First-principles data

DD-PBE0 on HSE06 geometries run on α-Al2O3 [R-3c], C on O's site next to Hf on Al's site, charge 0, spin 1/2, about C1 symmetry, nucleus: O with 3 Al at 1.84 to 1.99 Å and 1 Hf at 2.06 Å, 4.05 Å from the atom with the most spin finished: isotropic part of the ¹⁷O hyperfine tensor = -15.8 MHz, axial component of the ¹⁷O hyperfine tensor, (A∥ − A_iso)/2 = -4.12 MHz, nuclear quadrupole coupling constant of ¹⁷O = 2.26 MHz, Voronoi atomic spin population ρ = 0.022 electrons
HSE run on α-quartz silicon dioxide [P3221, trigonal], Na_i–N_O complex, charge -1, spin 1/2, about C1 symmetry, nucleus: O with 2 Si at 1.59 to 1.71 Å, 1.71 Å from the atom with the most spin (remark: this charge is never the stable one) finished: isotropic part of the ¹⁷O hyperfine tensor = -136 MHz, axial component of the ¹⁷O hyperfine tensor, (A∥ − A_iso)/2 = -18.3 MHz, nuclear quadrupole coupling constant of ¹⁷O = -4.54 MHz, quadrupolar asymmetry parameter η_Q = 0.47, Voronoi atomic spin population ρ = 0.139 electrons, spin-up minus spin-down s occupation in the atom's PAW sphere = 0.015 electrons
DD-PBE0 on HSE06 geometries run on magnesia [Fm-3m, cubic], V_O–Ti_Mg complex, charge -1, spin 3/2, about C4v symmetry, nucleus: O with 6 Mg at 2.09 to 2.13 Å, 4.5 Å from the atom with the most spin, mean of 4 alike finished: isotropic part of the ¹⁷O hyperfine tensor = 1.88 MHz, axial component of the ¹⁷O hyperfine tensor, (A∥ − A_iso)/2 = 0.15 MHz, nuclear quadrupole coupling constant of ¹⁷O = 0.05 MHz, Voronoi atomic spin population ρ = -0.003 electrons
PBEsol on HSE06 geometries run on monoclinic zirconium dioxide [P21/c, monoclinic], F_i–Cl_O complex, charge +1, spin 1/2, on the O site with 3 Zr at a mean 2.09 Å, about C1 symmetry, nucleus: O with 3 Zr at 2.05 to 2.16 Å, 4.6 Å from the atom with the most spin (remark: this charge is never the stable one) finished: isotropic part of the ¹⁷O hyperfine tensor = -5.55 MHz, axial component of the ¹⁷O hyperfine tensor, (A∥ − A_iso)/2 = -11.0 MHz, nuclear quadrupole coupling constant of ¹⁷O = -0.54 MHz, Voronoi atomic spin population ρ = 0.071 electrons
DD-PBE0 on HSE06 geometries run on beta-gallium(III) oxide, Sn_Ga–C_O complex, charge 0, spin 1/2, on the Ga site with 6 O at a mean 2.00 Å and the O site with 3 Ga at a mean 1.87 Å, about Cs symmetry, nucleus: O with 3 Ga at 1.84 to 1.96 Å, 2.75 Å from the atom with the most spin (remark: this charge is never the stable one) finished: isotropic part of the ¹⁷O hyperfine tensor = -31.4 MHz, axial component of the ¹⁷O hyperfine tensor, (A∥ − A_iso)/2 = -7.46 MHz, nuclear quadrupole coupling constant of ¹⁷O = 6.38 MHz, Voronoi atomic spin population ρ = 0.050 electrons
HSE run on baddeleyite-type hafnia, Cu_i–Ba_Hf complex, charge 0, spin 1/2, about C1 symmetry, nucleus: O with 1 Cu at 1.93 Å and 3 Hf at 2.13 to 2.21 Å, 1.93 Å from the atom with the most spin finished: isotropic part of the ¹⁷O hyperfine tensor = -34.5 MHz, axial component of the ¹⁷O hyperfine tensor, (A∥ − A_iso)/2 = -17.5 MHz, nuclear quadrupole coupling constant of ¹⁷O = -3.07 MHz, quadrupolar asymmetry parameter η_Q = 0.63, Voronoi atomic spin population ρ = 0.095 electrons, spin-up minus spin-down s occupation in the atom's PAW sphere = 0.005 electrons
r2SCAN on HSE06 geometries run on bixbyite indium(III) oxide, Tc_In, charge +2, spin 1, on the In site with 6 O at a mean 2.19 Å, about C2 symmetry, nucleus: O with 1 Tc at 1.92 Å and 3 In at 2.31 to 2.36 Å, 1.92 Å from the atom with the most spin, mean of 2 alike (remark: in a test radical the isotropic part was over 25% off the all-electron value) finished: isotropic part of the ¹⁷O hyperfine tensor = -7.54 MHz, axial component of the ¹⁷O hyperfine tensor, (A∥ − A_iso)/2 = 3.72 MHz
DD-PBE0 on HSE06 geometries run on HfZrO4 [Pc], Al on Zr's site next to W on Hf's site, polar orthorhombic phase, Hf and Zr in alternate (001) planes, charge +2, spin 1/2, about C1 symmetry, nucleus: O with 1 W at 1.97 Å and 2 Zr at 2.09 to 2.39 Å, 2.7 Å from the atom with the most spin finished: isotropic part of the ¹⁷O hyperfine tensor = -7.31 MHz, axial component of the ¹⁷O hyperfine tensor, (A∥ − A_iso)/2 = -7.30 MHz, nuclear quadrupole coupling constant of ¹⁷O = -3.50 MHz, Voronoi atomic spin population ρ = 0.041 electrons